Calculated properties

ordered Ge0.75Si0.25O2 (P3_221, no. 154) | r2SCAN | distance to the next valence band 0.00 eV